First-principles data

| crystal | symmetry | system | theory | remark | result |
|---|---|---|---|---|---|
| 4H-SiC | P6₃mc | Ge–B defect pair (Ge_{Si}–B_{Si}), 4H polytype, charge 0, spin 1/2, on the hexagonal site of Si and the hexagonal site of Si, about C1 symmetry, nucleus: C with 3 Si at 1.86 Å, with the most spin | r2SCAN on HSE06 geometries | in a test radical the isotropic part was over 25% off the all-electron value | isotropic ¹³C hyperfine coupling a 122 MHz; axial ¹³C hyperfine coupling b (A∥ = a + 2b) 52.3 MHz |
| diamond (C) | - | substitutional Fe impurity, charge +1, spin 1/2, about D2d symmetry, nucleus: C with 4 C at 1.54 Å, 3.56 Å from the atom with the most spin, mean of 4 alike | hybrid DFT (HSE06) | - | isotropic ¹³C hyperfine coupling a 0.31 MHz; axial ¹³C hyperfine coupling b (A∥ = a + 2b) 0.52 MHz; net spin on the atom (in its Voronoi cell) 0.000 electrons |